yttrium aluminum garnet (Y3Al5O12), Ba substitutional on Al, Wyckoff 24d, CN = 4 (O), d_avg = 1.77 Å / r2SCAN (remark: this charge state isn't settled) / distance from the Ba atom to its nearest neighbour, O (charge +3) 2.33 Å / displacement of the Ba atom from the lattice site (charge +3) 0.58 Å / distance from the Ba atom to its nearest neighbour, O (charge +1) 2.33 Å / displacement of the Ba atom from the lattice site (charge +1) 0.71 Å / distance from the Ba atom to its nearest neighbour, O (charge 0) 2.28 Å / displacement of the Ba atom from the lattice site (charge 0) 0.32 Å